Task: estimate the optB88-vdW//r2SCAN+rVV10 result for the reaction [C4H9O3P]H* + Hf(NEtMe)4 → [C4H9O3P]Hf(NEtMe)3* + HNEtMe (Hf(NEtMe)4 = tetrakis(ethylmethylamido)hafnium) at a full inhibitor layer of butylphosphonic acid (bound by BuPO3H2 + OH* → PC4H10O3* + H2O; 3.4 per nm²) on amorphous SiO$_{2}$ film surface with an areal OH density of 4.1/nm² (1.45 nm² cell) (remark: not checked against measurements; one patch of a glass that a learned potential made; the slab has a lower form; the top may be a constrained point on the way into the layer).
Answer: transition-state energy relative to the separated reactants -0.68 eV